Computed values

With HSE06, we obtain for La2CuZn4Al3 (P-4m2) a formation enthalpy of -0.41 eV/atom.
Calculations on rhombohedral Ta4Nb2VC7 (R3m) with PBEsol yield a formation enthalpy of -0.63 eV/atom.
With HSE06, we obtain for orthorhombic PbSn2S2Se (Cmc21) a formation enthalpy of -0.44 eV/atom.
With PET-OMat-S+D3(BJ) (machine-learned potential), we obtain for PtBr3 (C2/c) a formation enthalpy of -0.49 eV/atom. In experiments on PtBr3 (R-3), the formation enthalpy is -120.9 kJ/mol, or -0.3133 eV/atom (298 K).
With r2SCAN+rVV10, we obtain for monoclinic ZrSc2Ir6Co3 (C2/m) a formation enthalpy of -0.49 eV/atom.
Calculations on tetragonal IrAuSn4 (P4/mmm) with PET-OMat-S (machine-learned potential) yield a formation enthalpy of -0.22 eV/atom.
With rSCAN, we obtain for AgSbH4F2 (I4/mmm) (remark: doubtful: it includes the strain energy of another functional's geometry) a formation enthalpy of -0.47 eV/atom.
With rev-vdW-DF2, we obtain for La6SbAs2Br6 (P-31m) a formation enthalpy of -1.90 eV/atom.
With PBEsol, we obtain for trigonal Ni2CuAl2 (P3m1) a formation enthalpy of -0.35 eV/atom.
With TPSS, we obtain for monoclinic In3BNP3 (Cm) (remark: doubtful: it includes the strain energy of another functional's geometry) a formation enthalpy of -0.04 eV/atom.
With TM, we obtain for VPtSe3Te (Pm) (remark: doubtful: it includes the strain energy of another functional's geometry) a formation enthalpy of -0.50 eV/atom.
With r2SCAN, we obtain for a 2D slab of orthorhombic TaMoS4 (Pmma) (1-layer slab) (remark: doubtful: it includes the strain energy of another functional's geometry) a formation enthalpy of -1.08 eV/atom.
Calculations on monoclinic Cs6Ag3AuI2 (C2) with HSE06 yield a formation enthalpy of -0.56 eV/atom.
Calculations on Rb2TiSb2 (Ibam) with HSE06 yield a formation enthalpy of -0.53 eV/atom.
With SevenNet-0 (machine-learned potential), we obtain for monoclinic TaW4S8Se2 (Cm) (remark: doubtful: it includes the strain energy of another functional's geometry) a formation enthalpy of -0.84 eV/atom.
Calculations on orthorhombic ScAsSe (Pnma) with r2SCAN yield a formation enthalpy of -1.38 eV/atom.
With r2SCAN+rVV10, we obtain for MgTiO3 (P-1) a formation enthalpy of -3.13 eV/atom. As measured, MgTiO3 (R-3) has a formation enthalpy of -1572.6 kJ/mol (298.15 K, solution calorimetry).
With PBEsol, we obtain for tetragonal ScRhCu2 (I4/mmm) a formation enthalpy of -0.44 eV/atom.
With r2SCAN, we obtain for tetragonal Mg3La4Sc (P4/mmm) a formation enthalpy of -0.07 eV/atom.
Calculations on tetragonal ScPt2Zn (P4/mmm) with PBEsol yield a formation enthalpy of -0.95 eV/atom.
Calculations on monoclinic Al6PAs2Sb3 (Cm) with PBEsol yield a formation enthalpy of -0.26 eV/atom.
Calculations on MgTiCuIn (P4mm) with PET-OMat-S (machine-learned potential) yield a formation enthalpy of -0.11 eV/atom.
With PET-OMat-S (machine-learned potential), we obtain for monoclinic Au2HgSiSTe3 (Cm) a formation enthalpy of -0.10 eV/atom.
With r2SCAN, we obtain for tetragonal Hf2Cu2Ga (P4/mbm) a formation enthalpy of -0.31 eV/atom.
With PBEsol, we obtain for orthorhombic BaSrHfS4 (Cmmm) a formation enthalpy of -1.93 eV/atom.
With WC, we obtain for Ag2TlAsS4 (I222) (remark: doubtful: it includes the strain energy of another functional's geometry) a formation enthalpy of -0.13 eV/atom.
With PBEsol, we obtain for tetragonal Au2AgIn (I-4m2) a formation enthalpy of -0.14 eV/atom.
Calculations on tetragonal KNaTl2Cl8 (I-4) with PET-OMAD-S (machine-learned potential) yield a formation enthalpy of -1.12 eV/atom.
Calculations on monoclinic AgInSe2O8 (C2/m) with MS2 (remark: doubtful: it includes the strain energy of another functional's geometry) yield a formation enthalpy of -0.77 eV/atom.
With HSE06, we obtain for triclinic Ir6Pt4NiPd (P-1) a formation enthalpy of 0.08 eV/atom.
Calculations on orthorhombic MgScPd5Pt (I212121) with MS1 (remark: doubtful: it includes the strain energy of another functional's geometry) yield a formation enthalpy of -0.72 eV/atom.
With PBEsol, we obtain for rhombohedral AgCu3 (R-3m) a formation enthalpy of 0.09 eV/atom.